DFT results

Formula, Symmetry, System, Functional, Remark, Result
amorphous Al2O3 with 7.2 OH/nm², -, "reaction O-H* + AlMe3 → O-AlMe2* + CH4 (AlMe3 = trimethylaluminium) at a full inhibitor layer of acetic acid (bound by AcOH + OH* → C2H3O2* + H2O; 5.4 per nm²), less one molecule per cell,, supercell area of 1.11 nm²", r²SCAN+rVV10, not checked against measurements; one patch of a glass that a learned potential made; the reference layer relaxed to a lower form; the slab has a lower form, adsorbed-product state energy with respect to the isolated reactants -2.27 eV; reaction energy from the separated reactants to the separated products -2.14 eV
diamond cubic Si, Fd-3m, "Pt on Si's site next to interstitial Na, net spin 1 μB at charge 0 and 0 μB at charge -1", DFT-r2SCAN, the spin is unsure; such energies were too low in their lab check, E_abs for electron photoemission to the conduction band from q = -1 (vertical) 0.19 eV; vertical emission energy for radiative capture of a hole by the defect in charge state -1 0.59 eV
"CH3O(ads) on θ-phase CuAl2(001), Al termination", -, A = 1.46 nm², optB88-vdW//rev-vdW-DF2, not checked against measurements, "average formation energy per adsorbate at a coverage of 0.7 nm⁻², relative to gas-phase CH4, H2O and H2 -0.58 eV; average formation energy per adsorbate at a coverage of 2.7 nm⁻², relative to gas-phase CH4, H2O and H2 -0.49 eV"
isolated neutral Sn–Cs atom pair, -, for the lowest-energy unrestricted determinant found, scalar-relativistic r²SCAN, -, ⟨S**2⟩ at r = 0.35 Å 3.75; ⟨S**2⟩ at r = 0.4 Å 1.45; ⟨S**2⟩ at r = 0.45 Å 0.75; ⟨S**2⟩ at r = 0.5 Å 0.75; ⟨S**2⟩ at r = 0.6 Å 3.77; ⟨S**2⟩ at r = 0.7 Å 0.76
SiH2F2* on Si-terminated t-MoSi2(112), -, -, r²SCAN+rVV10//rev-vdW-DF2, the same calculation in rev-vdW-DF2 missed its lab check on binding energies, adsorption free energy in the harmonic approximation at 200 °C and 10 Pa 0.82 eV; adsorption free energy in the harmonic approximation at 300 °C and 10 Pa 1.03 eV; adsorption free energy in the harmonic approximation at 400 °C and 10 Pa 1.24 eV
bare C54-TiSi2(001), -, "surface Ti atom (bonded to 8 Si, and to N of the adsorbate; 0.1 Å below the adsorbate-free surface's top heavy atom) beside reacted N2O (split into N2 (on Ti) and O (on Si and Ti)), coverage 0.64 per nm²", PBEsol ΔSCF on r²SCAN+rVV10 geometries, "its lab check passed, but had no case like this; the thin slab distorts; the surface is metastable, as it has a lower form; its calibration, in a metal, may not carry over; other products may be lower", Ti 2p3/2 core-electron binding energy (CEBE) from EF on a scale anchored to one measured line 453.61 eV
alpha-quartz silica, -, "H_i center, at the energy minimum of the migration path", DFT-PBEsol, not checked against measurements, "V_rel (q = +1, EF = VBM) -2.7 Å³; V_rel (q = +1, EF = CBM) 9.8 Å³"
PtSi, Pnma, off-center F on Si's site, RPBE + defect scattering theory, "not checked against measurements; the crystal distorts easily, so it may depend on the cell; may depend on the cell's size", Tr(Δρ0)/(3c) (c → 0) 43.0 μΩ cm per at.%
the gas-phase dissociative ionization e⁻ + WFCl → WCl⁺ + F + 2 e⁻, -, -, ωB97M-V//ωB97X-D3(BJ), not checked against measurements; a ground state's spin is unsure, thermodynamic threshold energy at 0 K 14.15 eV
gaseous PtF4, -, name: platinum tetrafluoride, binary-encounter-Bethe (BEB) theory on Hartree-Fock orbitals with an ωB97M-V threshold, not checked against measurements; Hartree-Fock's electronic state may differ from DFT's, total ionisation cross section σ_ion for 15 eV electrons 0.0367 Å²; total ionisation cross section σ_ion for 20 eV electrons 0.516 Å²; total ionisation cross section σ_ion for 30 eV electrons 2.77 Å²; total ionisation cross section σ_ion for 50 eV electrons 5.51 Å²; total ionisation cross section σ_ion for 70 eV electrons 6.76 Å²; total ionisation cross section σ_ion for 100 eV electrons 7.44 Å²
the gas-phase dissociative ionization e⁻ + ZnEt(SH) → Zn(SH)⁺ + C2H5 + 2 e⁻, -, -, PBE0-D3(BJ)//ωB97X-D3(BJ), not checked against measurements, thermodynamic threshold energy at 0 K 10.93 eV
polar o-HfO2 with 3.12% of the cations replaced by Ba and 1.56% of the O sites left vacant as compensation, -, "(111) film, 0% biaxial strain, Hf31BaO63 SQS cell, single domain, axis 1 = long axis, axis 3 ∥ P (fluorite reference)", r²SCAN+rVV10, not checked against measurements, piezoelectric constant e33 -1.44 C/m2; piezoelectric constant e31 -1.58 C/m2; piezoelectric constant e32 -1.61 C/m2; piezoelectric constant e15 -0.25 C/m2; piezoelectric constant e24 0.55 C/m2
Ga_i in amorphous Si2N2O, -, "charge +2, Fermi level at the gap centre, ⟨lowest-energy site⟩ averaged over the simulation cells", DFT-r2SCAN, not checked against measurements; a learned potential made the glass; the guest binds to a flaw of the glass in some cells; the glass settled further in some cells, solution energy with bulk gallium as the reference state 3.54 eV; formation energy with μ_Ga set to the energy of an isolated Ga atom 0.70 eV
amorphous Al2O3 on amorphous InGaZnO4, -, "added N atom (bonded to 1 O at 1.54 Å, 1 Al at 1.87 Å, 1 Ga at 2.04 Å and 1 In at 2.27 Å; 0.1 Å into the amorphous InGaZnO4 from the interface) at an O vacancy with added N (charge +1; 0.1 Å into the amorphous InGaZnO4 from the interface) in a stack", DFT-HSE06, one small model of the interface; includes a wider rearrangement of the stack, IAO partial charge on N in the ground state -0.60 e
*NH2N → *NH2 + *N over Ir(111), -, -, rev-vdW-DF2, this method missed its lab check, barrier height from the adsorbed reactant to the transition state 0.60 eV
a-In–Ga–Zn–O with cation ratio In:Ga:Zn = 1:1:4, -, "O atom (bonded to 1 In, 1 Ga and 2 Zn; 3.11 Å from the defect) at an O vacancy holding one H (charge -1; as H on metal; the missing O was bonded to 1 In, 1 Ga and 1 Zn; nearest metals Ga at 2.0 Å, In at 2.1 Å, Zn at 2.4 Å, In at 3.2 Å and Zn at 3.5 Å)", DFT-r2SCAN, "not checked against measurements; a learned potential made the glass; it may ionize in a larger cell; metals trap two of the electrons, and in HSE06 such forms are almost never as stable as charge +1; without the cell's charged background, about 0.2 eV higher per unit of positive charge; with the core hole its sign may differ", initial-state O 1s core-level binding energy shift relative to the O average in the defect-free film -0.15 eV; change in the atom's initial-state O 1s binding energy on introducing the defect -0.13 eV
wurtzite aluminum nitride, -, "Mg_Al center, charge -1, atom: Al with 4 N at 1.84 to 1.91 Å, 3.1 Å from the defect", r²SCAN ΔSCF, "such values missed their lab check, which had only other elements", Al 2p core-level shift relative to the perfect crystal -0.64 eV; initial-state contribution to the Al 2p core-level shift relative to the perfect crystal -0.63 eV; final-state contribution to the Al 2p core-level shift relative to the perfect crystal -0.01 eV
Hf0.5Zr0.5O2:Zn (6.25 cat%) in the monoclinic P21/c phase with compensating V_O on 3.12% of sites, -, "zero stress, one Hf15Zr15Zn2O62 special quasirandom structure (SQS)", r²SCAN+rVV10, -, cell angle beta 99.4 degrees; cell volume normalized per cation site 34.57 Å³
gas-phase reaction SnH3(OtBu) → SnH3(OH) + Me2C=CH2, -, -, transition-state theory on ωB97M(2)//PBE0-D3(BJ), not checked against measurements, log10 k∞ (s⁻¹) at 200 °C -13.1; log10 k∞ (s⁻¹) at 300 °C -8.3; log10 k∞ (s⁻¹) at 400 °C -5.0
"Ti-substituted Pca2₁ HfO2, 12.5% of cation sites", -, "(001) film, 0% biaxial strain, Hf28Ti4O64 SQS cell, single domain, axis 1 = long axis, axis 3 ∥ P (fluorite reference)", DFT-PBEsol, not checked against measurements, elastic stiffness constant C11 320 GPa; elastic stiffness constant C22 382 GPa; elastic stiffness constant C33 372 GPa; elastic stiffness constant C23 116 GPa; elastic stiffness constant C13 82 GPa; elastic stiffness constant C12 118 GPa
Rh (rhodium metal), "Fm-3m, No. 225", "Rh-site In impurity at the edge dislocation (b = 1/2⟨110⟩), b = 1/2⟨110⟩, line direction ⟨112⟩, slip plane (111), defect spacing of 9.3 Å along the line", DFT-PBEsol, -, "distance between In and its closest neighboring atom at the core 2.64 Å; net charge of In at the dislocation core from Löwdin population analysis -0.62 e; distance from the dislocation core center to the most stable site 3.0 Å; excess Voronoi volume of the lowest-energy site, evaluated in the undecorated dislocation core 6.7 %"
amorphous form of InGaZnO4, -, "In atom (neighbours O at 2.14, 2.16, 2.31 and 2.43 Å; nearest metal Zn at 3.01 Å; 2.47 Å from the defect) with the most spin in its sphere at an O vacancy holding one H (charge 0; as H on metal; the missing O was bonded to 1 In, 1 Ga and 1 Zn; nearest metals Ga at 1.8 Å, Zn at 2.1 Å, In at 2.5 Å, Zn at 2.7 Å and Zn at 3.2 Å)", DFT-r2SCAN, not checked against measurements; a learned potential made the glass; it may ionize in a larger cell; this method's Ga and In couplings were 30 to 70% too small in two measured radicals; the isotropic part lacks core polarization; this form is never the stable one in HSE06, a_iso(¹¹⁵In) 5720 MHz; principal value of A(¹¹⁵In) with the smallest magnitude 5664 MHz; intermediate-magnitude principal value of the ¹¹⁵In hyperfine tensor 5666 MHz; ¹¹⁵In HFCC (largest-magnitude principal component) 5831 MHz
CoSi2 (cobalt disilicide), "Fm-3m, No. 225", "unsupported (111) film with a thickness of 0.61 nm, made, atomic layers: 6, termination: Si on Co (both surfaces), as-cut outer layer spacing: 0.77 Å, adsorbate: O (ordered, top surface), coverage: 8.2 atoms/nm²", DFT-r2SCAN, -, adsorption height of O relative to the highest film atom 0.99 Å; minimum distance between adsorbed O and its nearest Si neighbor 1.60 Å
gaseous GeCl2(OtBu), -, name: (tert-butoxo)dichlorogermanium, binary-encounter-Bethe (BEB) theory on Hartree-Fock orbitals with an ωB97M-V threshold, not checked against measurements, Maxwellian electron-impact ionization rate coefficient at Te = 2 eV 3.1e-16 m³/s; Maxwellian electron-impact ionization rate coefficient at Te = 3 eV 2.9e-15 m³/s; Maxwellian electron-impact ionization rate coefficient at Te = 5 eV 2.2e-14 m³/s; Maxwellian electron-impact ionization rate coefficient at Te = 10 eV 1.3e-13 m³/s
pristine TiN (100) facet, -, "C atom (bonded to H and 2 C; one of 4 alike) of intact adsorbed benzotriazole, adsorbate coverage of 0.86 per nm²", r²SCAN ΔSCF on r²SCAN+rVV10 geometries, "its lab check passed, but had no case like this", C 1s core-electron binding energy (CEBE) from EF on a scale anchored to one measured line 284.54 eV
amorphous oxide of In and Ga in the atomic ratio 1:1, -, "O atom (bonded to 1 In and 2 Ga; 2.84 Å from the defect) at an O vacancy holding one H (charge -1; as H on metal; the missing O was bonded to 3 In; nearest metals In at 1.7 Å, In at 1.9 Å, In at 2.4 Å, Ga at 3.4 Å and In at 3.4 Å)", HSE06 on r²SCAN geometries, "such values missed their lab check; a learned potential made the glass; metals trap two of the electrons, and in HSE06 such forms are almost never as stable as charge +1", ¹⁷O quadrupole coupling constant (C_Q) 5.98 MHz
gaseous InMe2(OH), -, name: hydroxodimethylindium, B2GP-PLYP-D3(BJ)//ωB97X-D3(BJ), not checked against measurements, vertical ionization potential 9.57 eV; adiabatic IP 8.58 eV; adiabatic electron affinity 0.38 eV; vertical electron detachment energy of the anion 1.17 eV
the gas-phase dissociation GeI4 → GeI3 + I, -, -, r²SCAN-D4//ωB97X-D3(BJ), not checked against measurements, "bond strength (BDE, 0 K) 2.17 eV"
WSi2, I4/mmm, "free-standing 1.06 nm diameter [100] nanowire, 21 atoms per repeat, as W7Si14, 300 K, current along the wire", DFT-r2SCAN, "not checked against measurements; magnetic here, unlike the bulk, perhaps spuriously; functionals differ widely on its moments; its moments gain little, and may vanish with more k-points", "conductance in the ballistic limit 4.88 G₀; area-specific ballistic conductance G_bal/A 0.431 ×10¹⁵ S/m²; ballistic conductance per unit area normalised by its bulk value 3.35; conductivity ratio σ/σ_bulk assuming equal, constant relaxation times 1.41; majority-spin fraction of the ballistic conductance 46 %"
the gas-phase dissociative ionization e⁻ + GaCl(OH2) → GaCl + H2O⁺ + 2 e⁻, -, -, B2GP-PLYP-D3(BJ)//ωB97X-D3(BJ), not checked against measurements, thermodynamic threshold energy at 0 K 12.76 eV
gas-phase reaction GeF4(NMe3) → GeF4 + NMe3, -, -, a collision-limit estimate on PBE0-D3(BJ), not checked against measurements, upper bound on log10(k∞/s⁻¹) at 200 °C 9.2; upper bound on log10(k∞/s⁻¹) at 300 °C 10.8; upper bound on log10(k∞/s⁻¹) at 400 °C 11.9
the aqueous half-reaction [PtCl3(OH)2(H2O)]⁻ + 2 H⁺ + 2 e⁻ ⇌ [PtCl3(H2O)]⁻ + 2 H2O, -, -, r²SCAN-D4/SMD//B3LYP-D4 with no outer waters, the same calculation in ωB97M-V/SMD missed its lab check; the method's mean absolute error on like measurements is 0.26 V; a species may have a lower form, E°_red (vs. SHE) 0.93 V